AuGaTe3 (#2), (110) face, 13.3 Å film
functional: r2SCAN
remark: doubtful: it includes the strain energy of another functional's geometry
surface formation energy: 0.40 J/m2